Ti2VN3 [P2/c]
functional: DFT-r2SCAN
magnetization M: 0.00 μB/atom

LaN3Yb2 [P21/m]
functional: DFT-r2SCAN
remark: the magnetic order is undecided
magnetization M: 0.00 μB/atom

Hg2NbV5 [P-4m2]
functional: DFT-r2SCAN
remark: the magnetic order is undecided
magnetization M: 0.17 μB/atom

Ba2IrMgO6 [R-3m]
functional: DFT-r2SCAN
magnetization M: 0.00 μB/atom

CFGaO3 [I4/m]
functional: r2SCAN+rVV10
magnetization M: 0.00 μB/atom

YBiSnO6 [P-31c]
functional: r2SCAN+rVV10
magnetization M: 0.00 μB/atom

Cu3GaO6 [Ia-3]
functional: DFT-r2SCAN
magnetization M: 0.00 μB/atom

Ba3O3Sr [Pmmn]
functional: DFT-r2SCAN
magnetization M: 0.00 μB/atom

Li6TiSi [Pmn21]
functional: DFT-r2SCAN
remark: the magnetic order is undecided
magnetization M: 0.00 μB/atom

MgMo2O7 [P-1]
functional: DFT-r2SCAN
magnetization M: 0.00 μB/atom

MgInO2 [P4/nmm]
functional: DFT-r2SCAN
magnetization M: 0.00 μB/atom

PtSe [R-3m]
functional: DFT (LDA)
magnetization M: 0.00 μB/atom

NiSe4 [C2/m]
functional: r2SCAN+rVV10
remark: the magnetic order is undecided
magnetization M: 0.05 μB/atom

CHf2Ta [P4/nmm]
functional: DFT-r2SCAN
magnetization M: 0.00 μB/atom

Bi3Ni [Pnma]
functional: r2SCAN+rVV10
magnetization M: 0.00 μB/atom

VSbO4 [I41md]
functional: r2SCAN+U
magnetization M: 0.33 μB/atom

Ge2MoS7 [Pc]
functional: r2SCAN+rVV10
magnetization M: 0.00 μB/atom

FLi2O3P [Pnma]
functional: DFT-HSE06
magnetization M: 0.00 μB/atom

NbO8W3 [Pmmm]
functional: DFT-PBEsol
magnetization M: 0.00 μB/atom

YInHfTe5 [I4mm]
functional: r2SCAN+rVV10
magnetization M: 0.00 μB/atom

SrGa2S4 [Cccm]
functional: DFT-r2SCAN
magnetization M: 0.00 μB/atom

CuK3Sb2 [P21/c]
functional: DFT-r2SCAN
magnetization M: 0.00 μB/atom

P4Sn3Zn3 [P-1]
functional: r2SCAN+rVV10
magnetization M: 0.00 μB/atom

FeGa2S5 [P2/c]
functional: r2SCAN+rVV10
remark: the magnetic order is undecided
magnetization M: 0.00 μB/atom